TiTaO3 (Pmmn) by r2SCAN+U (remark: the magnetic order is undecided) => net magnetization 0.1 μB per atom